{"formula": "HfPt₃Pd₄(010)", "sg": "Immm, orthorhombic", "case": "8.0 Å thick film", "xc": "r2SCAN+SOC", "remark": "doubtful: it includes the strain energy of another functional's geometry", "surface energy [J/m2]": 2.0}
{"formula": "InTaO3", "sg": "C2/m", "case": "(010) surface, 8.3 Å film", "xc": "DFT-HSE06", "remark": "doubtful: it includes the strain energy of another functional's geometry", "surface energy [J/m2]": 0.8}
{"formula": "Sc6RhAs2", "sg": "P-62m", "case": "(10-10) surface, 6.3 Å film", "xc": "SevenNet-0 (machine-learned potential)", "surface energy [J/m2]": 0.9}
{"formula": "TiV₂N(100)", "sg": "P4/nmm, tetragonal", "case": "4.5 Å thick film", "xc": "DFT-HSE06", "remark": "doubtful: it includes the strain energy of another functional's geometry", "surface energy [J/m2]": 2.8}
{"formula": "Ni₈SnAs₂(001)", "sg": "P1̄, triclinic", "case": "18.0 Å thick film", "xc": "WC", "remark": "doubtful: it includes the strain energy of another functional's geometry", "surface energy [J/m2]": 1.9}
{"formula": "Mn₂AlSi(110)", "sg": "P4/mmm, tetragonal", "case": "4.1 Å thick film", "xc": "PET-OMat-S (machine-learned potential)", "surface energy [J/m2]": 1.5}
{"formula": "PdNi₂Sn₄(001)", "sg": "C2/m, monoclinic", "case": "15.2 Å thick film", "xc": "r2SCAN+rVV10", "surface energy [J/m2]": 1.3}
{"formula": "LiAuS₂(100)", "sg": "C2/m, monoclinic", "case": "6.7 Å thick film", "xc": "PET-OMat-S (machine-learned potential)", "surface energy [J/m2]": 0.1}
{"formula": "Y₂HfP₃(100)", "sg": "I4/mmm, tetragonal", "case": "11.6 Å thick film", "xc": "SevenNet-l3i5 (machine-learned potential)", "surface energy [J/m2]": 1.2}
{"formula": "FeRh₂Ge(100)", "sg": "I4/mmm, tetragonal", "case": "5.9 Å thick film", "xc": "MACE-MPA-0 (machine-learned potential)", "surface energy [J/m2]": 1.7}
{"formula": "Pt₄Zn₃Ga(100)", "sg": "I4/mmm, tetragonal", "case": "10.0 Å thick film", "xc": "PET-OMat-S (machine-learned potential)", "surface energy [J/m2]": 1.3}
{"formula": "MoFe2Pt3", "sg": "P4/mmm", "case": "(110) surface, 7.6 Å film", "xc": "PET-OMat-S (machine-learned potential)", "surface energy [J/m2]": 2.3}
{"formula": "CoNi2Cu", "sg": "R-3m", "case": "(11-20) surface, 3.7 Å film", "xc": "PET-OMat-S (machine-learned potential)", "surface energy [J/m2]": 2.3}
{"formula": "BaAg₅Zn₂(010)", "sg": "Immm, orthorhombic", "case": "11.4 Å thick film", "xc": "DFT-PBEsol", "surface energy [J/m2]": 0.9}
{"formula": "V₂SnO₆(112̄0)", "sg": "P3̄1m, trigonal", "case": "7.3 Å thick film", "xc": "DFT-r2SCAN", "surface energy [J/m2]": 0.9}
{"formula": "Ir2RhCo3", "sg": "P3m1", "case": "(11-20) surface, 7.9 Å film", "xc": "SOGGA", "remark": "doubtful: it includes the strain energy of another functional's geometry", "surface energy [J/m2]": 3.0}
{"formula": "HfSnGe₂O₈(010)", "sg": "Imm2, orthorhombic", "case": "9.9 Å thick film", "xc": "SG4", "remark": "doubtful: it includes the strain energy of another functional's geometry", "surface energy [J/m2]": 1.0}
{"formula": "SrWO4", "sg": "Cmc21", "case": "(110) surface, 3.7 Å film", "xc": "DFT-PBEsol", "surface energy [J/m2]": 0.4}
{"formula": "Ca₄BiTe₂I(100)", "sg": "I4/mmm, tetragonal", "case": "15.8 Å thick film", "xc": "DFT (LDA)", "remark": "doubtful: it includes the strain energy of another functional's geometry", "surface energy [J/m2]": 0.4}
{"formula": "TiWO₃(100)", "sg": "C2/m, monoclinic", "case": "15.6 Å thick film", "xc": "SCAN+rVV10", "remark": "doubtful: it includes the strain energy of another functional's geometry", "surface energy [J/m2]": 1.5}
{"formula": "Pb₄SSeTe₂(010)", "sg": "C2/m, monoclinic", "case": "11.0 Å thick film", "xc": "DFT-PBEsol", "surface energy [J/m2]": 0.5}
{"formula": "KBiSeTe", "sg": "R3m", "case": "(11-20) surface, 6.6 Å film", "xc": "PET-OMAD-S (machine-learned potential)", "surface energy [J/m2]": 0.5}
{"formula": "Zr₄N₃(100)", "sg": "I4/mmm, tetragonal", "case": "11.4 Å thick film", "xc": "r2SCAN+D3(BJ)", "surface energy [J/m2]": 1.9}
{"formula": "YPdBC", "sg": "P4/nmm", "case": "(100) surface, 7.4 Å film", "xc": "BEEF-vdW", "remark": "doubtful: it includes the strain energy of another functional's geometry", "surface energy [J/m2]": 1.7}